First-principles data

Q: What does PBEsol give for Fe6AlBiN2 [Fm-3m]?
A: The volume is 11 Å³/atom.